YLuBi2 intermetallic (P4/mmm, tetragonal) (using the YUBi2 cell parameters) was studied in DFT (r2SCAN), where its density of states within about 0.2 eV of the Fermi level equals 0.096 states/eV per atom.
Ta2Ru4CoNi intermetallic (P4/mmm, tetragonal) (-2% uniaxial strain parallel to [001]) was studied in r2SCAN+rVV10, where its density of states within about 0.2 eV of the Fermi level equals 0.972 states/eV per atom.
Within r2SCAN+D3(BJ)-ATM, Ti5Ir intermetallic (Cmmm, orthorhombic) is found to have a density of states within about 0.2 eV of the Fermi level of 1.457 states/eV per atom and an energy relative to the C2/m structure of 10.37 meV/atom.
NiSe2 (nickel selenide) (P-3m1, trigonal) was studied in DFT (LDA), where its density of states within about 0.2 eV of the Fermi level equals 0.487 states/eV per atom and its mean Fermi velocity equals 4.763 10⁵ m/s.
Within DFT-PBEsol, Hf5RhRu4 intermetallic (P4/mmm, tetragonal) is found to have a density of states within about 0.2 eV of the Fermi level of 0.378 states/eV per atom.
Pt4Al5Ge (platinum aluminum germanide) (Cmmm, orthorhombic) (using the Ru4Al5Ge cell parameters) was studied in vdW-DF-C09, where its density of states within about 0.2 eV of the Fermi level equals 0.249 states/eV per atom.
Within AM05, HfFeNi6 intermetallic (P4/mmm, tetragonal) (+2% [001] uniaxial strain, lateral dimensions fixed) is found to have a density of states within about 0.2 eV of the Fermi level of 0.577 states/eV per atom, a spin polarisation near the Fermi level of -32.50 % and a largest spin moment on one atom of 3.004 μB.
Within AM05, Ti3PbO (titanium lead oxide) (Cmcm, orthorhombic) is found to have a density of states within about 0.2 eV of the Fermi level of 0.805 states/eV per atom.